Calculated properties

We ran r2SCAN+D3(BJ) on Hf2SnS3Se3 in P3m1 (-1.5% biaxial strain in the (0001) plane) and found that its computed lowest direct band-gap energy E_dir is 1.495 eV.